Simulation summary

[r²SCAN, calibrated] CaIrO3 (Pnma), element: Ir: isomer shift of ¹⁹³Ir = -1.28 mm/s
[HSE06] ordered Mg0.75Hg0.25Se (P-43m, No. 215): calculated least direct gap = 2.33 eV
[RPBE] chalcopyrite magnesium silicon arsenide(110) surface (remark: on (110), C next to Si, H to As and Si): barrier to splitting gaseous CH4 in RPBE = 1.738 eV, transition-state energy for splitting CH4 in RPBE = 1.74 eV
[r2SCAN] Ba3Ir2O9 (R-3c): energy of formation = -1.91 eV/atom